* MgInP (P3m1): PET-OMat-S (machine-learned potential) E_f -0.24 eV per atom
* tetragonal CuNiCo (P4mm): HSE06 E_f -0.02 eV per atom
* tetragonal CuAg2 (P4/nmm): PET-MAD-S 1.6 (machine-learned potential) E_f 0.05 eV per atom
* BaCaAuGa (R3m): TM (remark: doubtful: it includes the strain energy of another functional's geometry) E_f -0.44 eV per atom
* cubic VIn3Se4 (I-43m): rVV10 E_f -0.48 eV per atom
* tetragonal CdAg2SiSe4 (I-42m): r2SCAN E_f -0.44 eV per atom
* tetragonal SnGa2MgAs4 (I-42m): r2SCAN E_f -0.42 eV per atom
* tetragonal Cu2ScLuO2Se2 (P4mm): PBEsol E_f -1.92 eV per atom
* In4Sb3N (P-43m): HSE06 (remark: doubtful: it includes the strain energy of another functional's geometry) E_f 0.07 eV per atom
* BaLaCuSe4 (I4mm): r2SCAN+D4 E_f -1.56 eV per atom
* hexagonal GaPtSc (P-62m): PET-MAD-S 1.6 (machine-learned potential) E_f -1.17 eV per atom
* KTlTeSe4 (Cm): RPA@r2SCAN E_f -0.48 eV per atom
* LiRh2Sn (Fm-3m): GAM E_f -0.51 eV per atom
* monoclinic SnMg2Cs2Te4 (C2/m): r2SCAN+SOC E_f -1.01 eV per atom
* tetragonal PtMn3As (P-4m2): HSE06 E_f -0.18 eV per atom
* tetragonal Al2Nb2Ti (P4/mbm): mBEEF E_f -0.29 eV per atom
* Sc3HF2Br3I3 (Cm): r2SCAN+D3(BJ) E_f -2.22 eV per atom
* tetragonal ScNa2Cl5 (P4/mmm): PET-OMat-S (machine-learned potential) E_f -1.99 eV per atom
* rhombohedral ordered In0.8Ga0.2Sb0.6As0.4 (R3m): r2SCAN E_f -0.28 eV per atom
* tetragonal AgLi3I4 (I-42m): r2SCAN+SOC E_f -1.23 eV per atom
* SbPSe (Immm): SevenNet-0 (machine-learned potential) E_f 0.11 eV per atom
* K2SnSTe2 (P3m1): optB88-vdW E_f -0.70 eV per atom
* hexagonal MgHfB4 (P6/mmm), 2 + 2 superlattice: HSE06 (remark: doubtful: it includes the strain energy of another functional's geometry) E_f -0.59 eV per atom
* rhombohedral Ce3P4 (R-3m): PBEsol E_f -1.07 eV per atom
* trigonal HfSrP2O8 (P-3): BLYP E_f -2.94 eV per atom
* monoclinic HgBa2SOBr2 (Cm): SevenNet-0 (machine-learned potential) E_f -1.81 eV per atom
* orthorhombic PtMo3Ti4 (Pmmm): BEEF-vdW (remark: doubtful: it includes the strain energy of another functional's geometry) E_f -0.33 eV per atom
* Sr2Pb4Sb3As (Cm): MACE-MPA-0 (machine-learned potential) E_f -0.43 eV per atom
* NaKCd2As2 (P4mm): PBEsol E_f -0.36 eV per atom
* CdTl4Sb4Se (R3m): SevenNet-l3i5 (machine-learned potential) E_f 0.01 eV per atom
* monoclinic Sn3ZrS6Se2 (C2/m): PET-OMat-S (machine-learned potential) E_f -0.60 eV per atom
* trigonal Al3Zr3Si2C4 (P-3m1): LDA (remark: doubtful: it includes the strain energy of another functional's geometry) E_f -0.30 eV per atom